Computed values

Ta4Mo (I4/mmm), (001) surface, 8.2 Å film by DFT (LDA) (remark: doubtful: it includes the strain energy of another functional's geometry) → surface energy 3.41 J/m2
kyanite (Al2SiO5), Mo-for-Si substitution (site 2 of 2), site fraction 1/4 by DFT-PBEsol (remark: doubtful) → theoretical widest gap near the Fermi level 2.850 eV [experiment: undoped Al2SiO5 (kyanite, P-1): band gap = 9.4 eV (300 K, normal-incidence specular reflectance)]
ZnO (F-43m), Ru-for-Zn substitution, site fraction 1/16 by WC (remark: doubtful: the moment doesn't fit the electron count, so bands are partly filled on this k-mesh) → net spin moment of the cell 4.406 μB, largest spin moment on one atom 2.924 μB
MgZn2Se3(100) slab (I-4m2), 4.0 Å thick by r²SCAN+D3(BJ) → electron affinity 3.18 eV
Nb3Rh (Fm-3m), neutral antisite Nb on the Rh sublattice, Nb-rich case, periodic cell with 32 atoms by PET-MAD-S 1.6 (machine-learned potential) → formation energy -0.39 eV
Zr2PtSi2 (P4/mbm), Ir-for-Pt substitution, site fraction 1/6 by DFT-PBEsol → density of states within about 0.4 eV of the Fermi level 0.449 states/eV per atom
TlGeF2Br (P-1), neutral Tl vacancy, 30-atom cell by DFT (LDA) → theoretical widest gap near the Fermi level 2.263 eV, theoretical gap between filled and empty levels 0.446 eV
Sc2MnTiO6 (R3), Bi-for-Ti substitution, site fraction 1/4 by TASK → net spin moment of the cell 19 μB, largest spin moment on one atom 4.548 μB
Pd3Cu3In2 (Pmmm), Ge-for-In substitution, site fraction 1/8 by DFT-r2SCAN → density of states within about 0.4 eV of the Fermi level 0.330 states/eV per atom
Ga2Se3 (C2/m), sheet, 2 layers by DFT (LDA) → electron affinity 4.34 eV
PbTe3 (P4/nmm) by PET-OMAD-S (machine-learned potential) → volume 32.2 Å³/atom
Hf6Zn4InPb (I4/mmm) by DFT (LDA) (remark: doubtful: it includes the strain energy of another functional's geometry) → energy of mixing from Hf3Zn2In and Hf3Zn2Pb in the P4/mmm structure -0.219 meV/atom